Simulation summary

formula & symmetry & system & method & remark & result \\
\hline
Nb & Im3̄m, cubic & exchange of a solute Al atom with a neighboring Nb vacancy, jump distance 2.86 Å, fractional displacement (0.5, 0.5, 0.5) & r2SCAN & not checked against measurements & migration energy Em 0.91 eV \\
chain-C6 adsorbed on Ru(0001) & - & chain-C6: a chain of bare carbon atoms & RPBE//rev-vdW-DF2 & the same calculation in rev-vdW-DF2 missed its lab check & formation energy with CH₄(g) and H₂(g) as reference states 11.02 eV \\